DFT-HSE06 predicts that CuPd2In3 (space group #164) has a lowest optical phonon at the zone centre (negative if imaginary) of 61.50 cm⁻¹.
DFT-HSE06 predicts that CaIrSn (space group #129) (P = 4.5 GPa) has a lowest optical phonon at the zone centre (negative if imaginary) of 97.37 cm⁻¹.
MACE-MPA-0 (machine-learned potential) gives Pb4Cd2SnTe7 (space group #160) a lowest optical phonon at the zone centre (negative if imaginary) of 17.05 cm⁻¹.
rVV10 gives Ti2S3Te (space group Pmn21) a lowest optical phonon at the zone centre (negative if imaginary) of 14.22 cm⁻¹.